| crystal | case | theory | remark | transition-state C–H bond length for the bond being broken [Å] | rigid-slab imaginary frequency at the first-order saddle point, given as a positive number [1/cm] | total net Bader charge of the adsorbed species in the TS geometry [e] | ZPE correction to the forward barrier [eV] |
|---|---|---|---|---|---|---|---|
| reaction Rh(acac)(cod)* → Rh(cyclo[CH2CH2CHCHCH2CHCHCH])(acac)* + H* on Rh(211) precovered with 7.9 O per nm² | 1.78 nm² cell, acac: acetylacetonate, cod: 1,5-cyclooctadiene | rev-vdW-DF2 | the barrier may be too high, as the path starts above the reactants' lowest state; the surface itself rearranges | 1.66 | 726 | 0.57 | -0.16 |
| HCHO(ads) → HCO(ads) + H(ads) on Ru(0001) at a CH<sub>2</sub>CHCH<sub>2</sub> precoverage of 2.9 nm⁻² | 1.02 nm² surface supercell | rev-vdW-DF2 | - | 1.61 | 632 | -0.70 | -0.09 |